Calculated properties

At the r²SCAN level, Hf4N5Zr [R-3m] (at p = 5 GPa) shows a density of states within about 0.2 eV of the Fermi level of 0.312 states/eV per atom.